Computed values

Compound, System, Method, Result
antipolar orthorhombic (Pbca) Hf0.5Zr0.5O2 with Ta on 6.25% of the cation sites and N on 3.12% of the anion sites, "stress-free, one quasi-random Hf15Zr15Ta2O62N2 cell", r²SCAN+rVV10, volume per cation site 33.14 Å³
polar orthorhombic (Pca21) HfO2 with Ca on 3.12% of the cation sites and compensating vacancies on 1.56% of the O sites, "(111) film at 0% biaxial strain, one quasi-random Hf31CaO63 cell", r²SCAN+rVV10, volume per cation site 33.29 Å³; mean polar displacement of the anions from their fluorite sites 0.277 Å; mean in-plane stress (positive if tensile) 0.2 GPa